Calculated properties

At the r2SCAN-D4//PBE0-D3(BJ) level, the gas-phase reaction SnMe(NMe2)3 + NH3 → Sn(NH2)(NMe2)3 + CH4 (remark: not checked against measurements) shows a molar enthalpy of reaction, Δ_rH_m, at 298 K of -22.3 kJ/mol.
According to PW6B95-D3(BJ)//ωB97X-D3(BJ), the reaction of ZrCl$_{4}$ with CH$_{3}$OH to form Zr(CH$_{3}$O)Cl$_{3}$ and HCl in the gas phase (remark: the same calculation in ωB97M-V missed its lab check on transition metals' reaction enthalpies) has a H(products) − H(reactants) at 298 K of -5.6 kJ/mol.
According to PW6B95-D3(BJ)//ωB97X-D3(BJ), the gas-phase ligand exchange NbF5 + AlH3 → NbHF4 + AlH2F (remark: not checked against measurements) has a H(products) − H(reactants) at 298 K of -28.5 kJ/mol.
At the PBE0-D3(BJ)//ωB97X-D3(BJ) level, the protonolysis channel of the gas-phase AlCl3 + CH3CH(CH3)OH reaction leading to Al(CH3CH(CH3)O)Cl2 + HCl shows a H(products) − H(reactants) at 298 K of 16.0 kJ/mol.
At the r2SCAN-D4//PBE0-D3(BJ) level, the gas-phase reaction AlMe2(OiPr) → AlMe2(OH) + propene (remark: not checked against measurements) shows a molar enthalpy of reaction, Δ_rH_m, at 298 K of 61.6 kJ/mol.
At the r2SCAN-D4//PBE0-D3(BJ) level, the gas-phase reaction In(iBu)Cl2 → InHCl2 + Me2C=CH2 (remark: not checked against measurements) shows a molar enthalpy of reaction, Δ_rH_m, at 298 K of 102.8 kJ/mol.
According to CCSD(T)//ωB97X-D3(BJ), the gas-phase reaction RuO4 + cyclo[NHSiH2NHSiH2] → RuO3(cyclo[NSiH2NHSiH2])(OH) (second reactant: a molecular model of a silazane ring of two Si; surface modeled: silicon nitride) (remark: not checked against measurements; a structure keeps a stray imaginary mode; a species has a lower, rearranged form) has a H(products) − H(reactants) at 298 K of 89.0 kJ/mol.
At the r2SCAN-D4//PBE0-D3(BJ) level, the gas-phase reaction RuCl3 → RuCl2 + Cl (remark: not checked against measurements; spin-orbit coupling is treated only roughly) shows a 298 K enthalpy of reaction of 276.1 kJ/mol.